Computed values

diamond cubic Si (space group Fd-3m), Sb on Si's site next to interstitial Si, net spin 0 μB at charge +1 and 1 μB at charge 0, in a metastable form at charge +1
functional: DD-r2SCAN
remark: it has rearranged away from the named sites
(+/0) thermodynamic transition level above the valence band edge: 0.13 eV
(+/0) thermodynamic transition level below the conduction band edge: 1.02 eV

zincblende Ge0.5Si0.5, Li substitutional on Ge (Li_Ge)
functional: HSE
remark: not converged with the cell's size; may be too deep; a charge may not be stable; a less sure level
(+/0) thermodynamic transition level above the valence band edge: 0.24 eV
(+/0) thermodynamic transition level below the conduction band edge: 0.86 eV

baddeleyite (ZrO2), Pd substitutional on Zr (Pd_Zr), net spin 0 μB at charge 0 and 1 μB at charge -1
functional: r²SCAN
remark: this method missed its lab check
(0/−) thermodynamic transition level above the valence band edge: 1.78 eV
(0/−) thermodynamic transition level below the conduction band edge: 2.38 eV

3C-SiC (space group #216), Rh substitutional on Si (Rh_Si), net spin 0 μB at charge +1 and 1 μB at charge 0
functional: HSE
(+/0) thermodynamic transition level above the valence band edge: 1.68 eV
(+/0) thermodynamic transition level below the conduction band edge: 0.55 eV